SrAl2ZrO6 in Imm2 by GGA-PBE → electron effective mass 1.25 m_e
BaPt2Te3 in P41212 by LDA → electron effective mass 0.89 m_e
MgSiO3 in R32 by GGA-PBE → electron effective mass 0.39 m_e
Y2ScAlO6 in P-6m2 by GGA-PBEsol → electron effective mass 0.88 m_e
BaCa2Ti3O9 in Cmmm by TPSS → electron effective mass 0.57 m_e
GeSb2SeTe3, two-dimensional crystal, -1% uniaxial strain along a shortest lattice vector by GLLB-SC → electron effective mass 0.12 m_e
Ge2SSe in P21/m, +0.75% uniaxial strain along [010] by LDA → electron effective mass 0.18 m_e
HfSi5C6 in P3m1 by GFN1-xTB (tight binding) (remark: doubtful) → electron effective mass 8.35 m_e
AsI3 in R-3, +2% uniaxial strain along [1-100], other dimensions held by rev-vdW-DF2 → electron effective mass 0.50 m_e
Sc3Al2N5 in C2/m, +3% biaxial strain in the (100) plane, other dimensions held by r²SCAN → electron effective mass 0.39 m_e
Mo4S3Se4Te in P3m1 by GFN1-xTB (tight binding) (remark: doubtful: it relaxed to a cell whose proportions differ from the given one's by over 8%) → electron effective mass 1.23 m_e
Cs2CuInBr6 in I4/mmm, +1.5% biaxial strain in the (110) plane, other dimensions held by PBE+D3 → electron effective mass 1.99 m_e
ScBiAl2O6 in R3, +3% biaxial strain in the (0001) plane, other dimensions held by r²SCAN → electron effective mass 0.65 m_e
ordered Sn0.25Ge0.75O2 in Cmmm, -1.5% uniaxial strain along [001] by r2SCAN+D3(BJ) → electron effective mass 0.25 m_e
HfSnO4 in Cmmm by GGA-PBEsol → electron effective mass 0.34 m_e
YAl3O6 in R3 by r²SCAN → electron effective mass 0.47 m_e
ZnSnO2 in P21/m by r2SCAN+rVV10 → electron effective mass 0.37 m_e
ordered In0.5Ga0.5Se in P63mc by r2SCAN+rVV10 → electron effective mass 0.12 m_e
As2SeS2, two-dimensional crystal by BLYP → electron effective mass 1.34 m_e
Sc2MgSnO6 in P-6m2 by GGA-PBE → electron effective mass 0.55 m_e
Y2WO6 in Cmce, on the lattice of Bi2WO6 by r²SCAN (remark: doubtful) → electron effective mass 0.45 m_e
PtSe2, two-dimensional crystal, on the lattice of HfSe2 by r²SCAN → electron effective mass 0.30 m_e
Mg2AsI in R3m by GGA-PBE → electron effective mass 0.16 m_e
ordered Na0.5Li0.5TaO3 in R3 by GGA-PBE → electron effective mass 0.91 m_e
Ruddlesden-Popper Sr2MnO4, -2% uniaxial strain along [110] by GGA-PBEsol → electron effective mass 0.38 m_e
ordered Sc0.25Ga0.5Al0.25N in Pm by LDA → electron effective mass 0.24 m_e
LuAgV4O12 in P-1, -0.5% biaxial strain in the (001) plane by GGA-PBEsol (remark: doubtful) → electron effective mass 2.60 m_e
Al3As2Sb in I-4m2 by LDA → electron effective mass 0.11 m_e
Hg2ZnTe3 in C2, -1% biaxial strain in the (001) plane by RPBE+D3 → electron effective mass 0.23 m_e
ordered Sc0.5Al0.5N in R-3m by GGA-PBE → electron effective mass 0.37 m_e
Li6MoO6 in R-3 by GGA-PBEsol (remark: doubtful) → electron effective mass 1.26 m_e
AlGaO3 in R3c, +3.6% biaxial strain in the (0001) plane, other dimensions held by LDA → electron effective mass 0.31 m_e